DFT results

| Compound | Case | Theory | Remark | C_Q(¹⁷O) [MHz] | Electric field gradient asymmetry parameter |
|---|---|---|---|---|---|
| InGaZnO4 (amorphous) | O atom (bonded to 1 Ga and 2 Zn; 3.71 Å from the defect) at interstitial H (charge -1; as a hydroxyl; nearest metals Zn at 2.4 Å, Zn at 2.4 Å, Zn at 2.5 Å, In at 2.7 Å and Ga at 2.8 Å) | r²SCAN | such values missed their lab check; a learned potential made the glass; metals trap two of the electrons, and in HSE06 such forms are almost never as stable as charge +1; includes a lasting rearrangement of the glass | 4.51 | 0.22 |